TaWCo6 [Pmm2], +2% biaxial strain in the (001) plane, other dimensions held by PBEsol → total magnetic moment per atom 0.34 μB per atom